{"compound": "Y2ScInN4", "space_group": "R-3m, #166", "method": "PBE", "electron effective mass [m_e]": 0.41}
{"compound": "InAlO3", "space_group": "R32, #155", "method": "PBEsol", "electron effective mass [m_e]": 0.26}
{"compound": "Sb2STe2", "space_group": "R3m", "method": "LDA", "remark": "doubtful", "electron effective mass [m_e]": 0.10}
{"compound": "Ge2CO2", "space_group": "I-4m2, #119", "system": "2D sheet, 2 ML", "method": "PBE+D3(BJ)", "electron effective mass [m_e]": 0.31}
{"compound": "MgZn3Cd2O6", "space_group": "Cm, #8", "method": "PBE+D3", "electron effective mass [m_e]": 0.12}
{"compound": "PbSb2O3S3", "space_group": "Cm, #8", "method": "LAK", "electron effective mass [m_e]": 0.77}
{"compound": "Na3LiAl4O8", "space_group": "C2", "method": "PBE", "electron effective mass [m_e]": 0.44}
{"compound": "AlInPAs", "space_group": "I212121, #24", "method": "PBE+D4", "electron effective mass [m_e]": 0.10}
{"compound": "Sc2AlGaO6", "space_group": "R3, #146", "method": "PBEsol", "electron effective mass [m_e]": 0.69}
{"compound": "BiSbSeTe2", "space_group": "R3m, #160", "system": "2D sheet, 1 layer thick", "method": "PBE+D3(BJ)", "electron effective mass [m_e]": 0.10}
{"compound": "rhombohedral BN", "method": "LDA", "electron effective mass [m_e]": 0.49}
{"compound": "Sb2S3", "space_group": "R-3m, #166", "system": "2D sheet, 3 ML", "method": "r2SCAN+D3(BJ)", "electron effective mass [m_e]": 0.16}
{"compound": "ordered InTe0.5Se0.5", "space_group": "Cm, #8", "system": "2D sheet, 1 layer thick", "method": "LDA", "electron effective mass [m_e]": 0.16}
{"compound": "Mg2SnSiN4", "space_group": "I-4", "method": "PBE", "electron effective mass [m_e]": 0.25}
{"compound": "Ba2YScSe5", "space_group": "Cmc21, #36", "method": "r2SCAN", "electron effective mass [m_e]": 0.50}
{"compound": "RbK2B2Ta3O12", "space_group": "Amm2, #38", "method": "PBEsol", "electron effective mass [m_e]": 0.54}
{"compound": "WMoTeSSe2", "space_group": "Pm", "method": "r2SCAN+D3(BJ)", "remark": "doubtful", "electron effective mass [m_e]": 0.57}
{"compound": "ScGaF6", "space_group": "R-3, #148", "method": "LDA", "electron effective mass [m_e]": 1.62}
{"compound": "InGaS3", "space_group": "C2/m, #12", "method": "r2SCAN", "electron effective mass [m_e]": 0.15}
{"compound": "KNaAg4S3", "space_group": "Cm, #8", "method": "r2SCAN", "remark": "doubtful: the gap is so narrow that the bands may be inverted", "electron effective mass [m_e]": 0.20}
{"compound": "Cd6SeTe5", "space_group": "Cm, #8", "method": "LDA", "electron effective mass [m_e]": 0.05}
{"compound": "Zn12SeSTe10", "space_group": "P1, #1", "method": "PBE", "electron effective mass [m_e]": 0.09}
{"compound": "ordered In0.5Ga0.5S", "space_group": "P63mc, #186", "method": "PBE+D3(BJ)", "electron effective mass [m_e]": 0.16}
{"compound": "ScAgP2S6", "space_group": "P-31c, #163", "method": "LDA", "electron effective mass [m_e]": 2.74}